Within SCAN+rVV10, rhombohedral RbLi₂PBr₆ in R-3 (remark: doubtful) is found to have a hole mass (harmonic mean over directions) of 2.587 m_e.
Within WC, tetragonal ScAl₂N₃ in I-4m2 (remark: doubtful) is found to have a hole mass (harmonic mean over directions) of 1.767 m_e.
Within MN15-L, In2AlP2As in I-4m2 is found to have a hole mass (harmonic mean over directions) of 0.240 m_e.
Within DFT (PBEsol), Li2Al2S3Se in C2 is found to have a hole mass (harmonic mean over directions) of 0.695 m_e, a shear modulus (Hill average) of 20.18 GPa, a Young's modulus (Hill average) of 52.73 GPa, a highest zone-centre vibration of the computed cell of 430.2 cm⁻¹, a Poisson's ratio (Hill average) of 0.306 and a longitudinal speed of sound in a polycrystal of 5.398 km/s.
Within SCAN, rhombohedral GeSb₂Se₄ in R-3m (remark: doubtful: the gap is so narrow that the bands may be inverted) is found to have a hole mass (harmonic mean over directions) of 0.191 m_e.
Within DFT-LDA, LuCuO2 in R-3m (remark: doubtful) is found to have a hole mass (harmonic mean over directions) of 1.304 m_e.
tetragonal Mg₄Bi₂O in I4/mmm was studied in r2SCAN+rVV10 (remark: doubtful: the gap is so narrow that the bands may be inverted), where its hole mass (harmonic mean over directions) equals 0.276 m_e.
Within SCAN+rVV10, tetragonal Rb₂MgCl₂Br₂ in I4/mmm is found to have a hole mass (harmonic mean over directions) of 1.831 m_e.